When cubic AgLi₂Sn (F4̄3m, No. 216) is calculated with TASK (remark: not checked against measurements), the specific Sharvin conductance, (001) plane is 0.613 ×10¹⁵ S/m², the specific Sharvin conductance, (110) plane is 0.610 ×10¹⁵ S/m², the specific Sharvin conductance, (111) plane is 0.625 ×10¹⁵ S/m² and the average Sharvin conductance per unit area over all plane orientations is 0.616 ×10¹⁵ S/m².
When the gas-phase reaction Co(CH₂CHCH₂)(CO)₃ + N₂H₄ → Co(NH₂NH)(CO)₃ + CH₃CHCH₂ is calculated with ωB97X-D3(BJ), the reacting Co-C bond length in reactant 1 is 1.99 Å, the MBO(Co–C) for the reacting bond in the first reactant is 1.93, the first reactant's Hirshfeld charge on cobalt is -0.02 e, the reacting H-N bond distance in reactant 2 is 1.02 Å and the Mayer bond order of the second reactant's reacting hydrogen–nitrogen bond is 0.99.
When the loss of one H atom from adsorbed CH₂OH to the Ni/Si-terminated NiSi(111) surface, leaving CHOH* and H* is calculated with harmonic transition-state theory on optB88-vdW//rev-vdW-DF2 (remark: the same calculation in rev-vdW-DF2 missed its lab check on barriers; the barrier may be too low, as DFT didn't follow the whole path), the log10 k_fwd (s⁻¹) at 200 °C is 1.0, the log10 k_fwd (s⁻¹) at 300 °C is 3.2, the log10 k_fwd (s⁻¹) at 400 °C is 4.8 and the log10 of the backward rate constant in site⁻¹ s⁻¹ at 300 °C and unit coverages is 3.5.
When Hf incorporated on the Al sublattice (Hf(Al)) in sapphire (Al₂O₃) is calculated with DD-RSH-CAM (remark: a further charge may be stable; this method missed its lab check), the q_max (stable charge states) is 1 e.
When the gas-phase reaction Cd(OtBu)2 → Cd(OtBu) + OtBu is calculated with a collision-limit estimate on PBE0-D3(BJ) (remark: not checked against measurements), the upper bound on log10(k∞/s⁻¹) at 200 °C is -10.5, the upper bound on log10(k∞/s⁻¹) at 300 °C is -5.2 and the upper bound on log10(k∞/s⁻¹) at 400 °C is -1.5.
When V on Ge's site at the extrinsic stacking fault on (111) in Ge (Fd-3m) (charge +1, relative to its site in the bulk) is calculated with HSE06 on r2SCAN geometries (VASP) (remark: not checked against measurements; the cell has little or no gap; the charge may not stay on the guest), the relative energy of the site with local cubic stacking at a distance of 1.2 Å from the middle of the fault is -0.010 eV, the site energy ΔE in a hexagonal (ABA) stacking environment, 2.0 Å from the central plane of the planar defect is 0.017 eV and the relative energy of the site with local cubic stacking at a distance of 5.3 Å from the middle of the fault is -0.022 eV.
We ran harmonic transition-state theory on optB88-vdW//rev-vdW-DF2 on the surface reaction CH₃NC(CH₂)NCH₂_ads → CH₃NCCH₂_ads + CH₂N_ads on NiSi₂(111), Si termination (remark: the same calculation in rev-vdW-DF2 missed its lab check on barriers) and found that its log10 k_fwd (s⁻¹) at 200 °C is 4.2, its log10 k_fwd (s⁻¹) at 300 °C is 6.0, its log10 k_fwd (s⁻¹) at 400 °C is 7.2 and its log10 of the backward rate constant in site⁻¹ s⁻¹ at 300 °C and unit coverages is 6.8.
When an Al atom (bonded to 4 O at 1.73 to 1.78 Å; 4.8 Å from the defect's centre; 0.9 Å into the amorphous Al2O3 from the interface) at interstitial H (charge -1; 0.5 Å into the amorphous Al2O3 from the interface) in a stack of amorphous Al₂O₃ film on amorphous SiO₂ is calculated with HSE06 (remark: one small model of the interface; includes a wider rearrangement of the stack), the q_IAO(Al) in the ground state is 1.37 e.
We ran r2SCAN+rVV10 on wurtzite ZnS with 8.33% Mg on the cation sublattice (fully relaxed, single Zn₄₄Mg₄S₄₈ SQS) (remark: not checked against measurements) and found that its c-axis longitudinal speed of sound under open-circuit conditions is 6.11 km s⁻¹.
When the gas-phase dissociation In(allyl) → In + allyl is calculated with r2SCAN-D4//ωB97X-D3(BJ) (remark: not checked against measurements; a structure keeps a stray imaginary mode), the bond dissociation energy D_0 is 1.81 eV.
We ran r2SCAN ΔSCF on r2SCAN+rVV10 geometries on an O atom (bonded to C and Si, and to Si of the surface) of intact adsorbed SiMe3(OMe) on CoSi₂(111) (bare, Si-Co-Si termination) (coverage 0.91 × 10¹⁴ cm⁻²) (remark: not checked against measurements) and found that its core-level O 1s binding-energy shift (relative to O bonded to C and Si in gaseous SiMe3(OMe), after adding the adsorbate-free surface's work function) is 0.83 eV, its initial-state part of the O 1s shift (relative to O bonded to C and Si in gaseous SiMe3(OMe), after adding the adsorbate-free surface's work function) is 3.56 eV and its final-state (screening) part of the O 1s shift (relative to O bonded to C and Si in gaseous SiMe3(OMe), after adding the adsorbate-free surface's work function) is -2.73 eV.
We ran transition-state theory on r2SCAN+rVV10 on the reaction Ge2H6(g) → Ge2H5* + H* (dissociative adsorption) at the two atoms of one dimer (bare Si and bare Si) on otherwise H-terminated Si(001)-(2×1) (lateral cell area of 2.36 nm²) (remark: this method missed its lab check on barriers) and found that its decadic logarithm of the rate per available site in 1/s, from the gas phase over the barrier, at 1 Torr and 400 °C is 2.9, its decadic logarithm of the rate per available site in 1/s, from the gas phase over the barrier, at 1 Torr and 600 °C is 2.6, its decadic logarithm of the rate per available site in 1/s, from the gas phase over the barrier, at 1 Torr and 800 °C is 2.4, its decadic logarithm of the rate per available site in 1/s, from the gas phase over the barrier, at 1 Torr and 1000 °C is 2.4, its base-10 logarithm of the rate constant (s⁻¹) at 400 °C, with the adsorbed state as the initial state is 10.7 and its base-10 logarithm of the rate constant (s⁻¹) at 600 °C, with the adsorbed state as the initial state is 11.1.